We ran r²SCAN + T-matrix and Boltzmann transport on a hafnium-on-indium substitution in rhombohedral IGZO (R3m, #160) (ordered structure, charge state +1, phonon-carrier scattering neglected, directionally averaged) (remark: this method missed its lab check on dopants that give free carriers; the defect's scattering is probably a little low; the real, disordered material conducts heat much less well) and found that its critical defect density nc for a 10% loss of lattice thermal conductivity (LTC) at 300 K is 7.4e+19 per cm³.
We ran transition-state theory on optB88-vdW//r²SCAN+rVV10 on the reaction O-H* + HfCp2Me2 → O-Hf(C5H5)2Me* + CH4 (HfCp2Me2 = bis(cyclopentadienyl)dimethylhafnium) at a full inhibitor layer of acetic acid (bound by AcOH + OH* → C2H3O2* + H2O; 3.4 per nm²), less one molecule per cell, on a-SiO2 slab with 4.1 surface OH per nm² (supercell area 1.45 nm², p_gas = 10 Pa) (remark: not checked against measurements; one patch of a glass that a learned potential made; the slab has a lower form; with estimated vibrations) and found that its Arrhenius activation energy at 250 °C, relative to the adsorbed state is 0.61 eV, its log10 of the first-order rate constant for reaction of the adsorbed species, in s⁻¹, at 250 °C is 6.3, its base-10 logarithm of the reverse rate coefficient in s⁻¹ at 250 °C is -8.1 and its decadic logarithm of the reaction probability per incident molecule at 250 °C is -2.7.
We ran ωB97M-V//r²SCAN+rVV10 on the ligand transfer F* + BCl3 → Cl* + BFCl2, which hands Cl to a top Al atom (originally bonded to 3 O and 3 F) on F-terminated α-Al2O3(0001) (15.3 F/nm²) (lateral cell area of 1.37 nm²) (remark: not checked against measurements; a surface atom is also pulled from its site) and found that its energy of the adsorbed product state with respect to the separated reactants is 1.66 eV.
When CH3CHCH adsorbed on Ru(10-15) is calculated with RPBE//rev-vdW-DF2 (remark: the same calculation in rev-vdW-DF2 missed its lab check), the formation energy with CH4(g) and H2(g) as reference states is 2.97 eV.
When a surface W atom (bonded to H and 10 W, and to C and Si of the adsorbate; 0.1 Å above the adsorbate-free surface's top heavy atom; one of 2 alike) beside reacted SiHMe3 (split into C3H9Si (on W) and H (on W)) on clean W(110) surface (0.88 nm⁻² coverage) is calculated with RPBE ΔSCF on r²SCAN+rVV10 geometries (remark: its lab check passed, but had no case like this; other products may be lower), the binding energy of the W 4f7/2 photoemission line (zero at the Fermi level, calibrated using one measured line) is 31.34 eV and the W 4f7/2 core-level shift with respect to the substrate line is -0.05 eV.
When the reaction Ru(EtCp)2 → C14H17Ru* + H* (by C-H scission; Ru(EtCp)2 = bis(ethylcyclopentadienyl)ruthenium) at a full inhibitor layer of trimethoxy(propyl)silane (bound by Si(nPr)(OMe)3 → SiC5H13O2* + CH2O* + ½ H2; 2.0 per nm²) on clean Mo(110) surface (supercell area 1.54 nm², p_gas = 10 Pa) is calculated with transition-state theory on rev-vdW-DF2//r²SCAN+rVV10 (remark: not checked against measurements; an unconfirmed saddle; with estimated vibrations), the Arrhenius activation energy at 250 °C, relative to the adsorbed state is 0.81 eV, the log10 of the first-order rate constant for reaction of the adsorbed species, in s⁻¹, at 250 °C is 5.1, the base-10 logarithm of the reverse rate coefficient in s⁻¹ at 250 °C is 5.5 and the decadic logarithm of the reaction probability per incident molecule at 250 °C is -7.6.
We ran HSE06 on r²SCAN+rVV10 geometries on wurtzite GaN with substitutional Mg (4.17% of cations) and substitutional O (4.17% of anions) (fully relaxed, one Ga46Mg2N46O2 SQS, lowest unconstrained polarization switching pathway found for 48 f.u.) and found that its calculated band gap Eg (at the transition state) is 3.00 eV.
We ran r²SCAN on an In atom (bonded to 5 O; 3.58 Å from the defect) at interstitial H (charge +1; as a hydroxyl; nearest metals In at 2.5 Å, In at 2.5 Å, In at 3.0 Å, In at 3.0 Å and In at 3.0 Å) in amorphous In-Ga-Zn oxide (In:Ga:Zn = 5:1:3) (remark: such values missed their lab check, which had only other elements; a learned potential made the glass) and found that its ¹¹⁵In nuclear quadrupole coupling constant (C_Q) is 238 MHz and its EFG asymmetry parameter η is 0.44.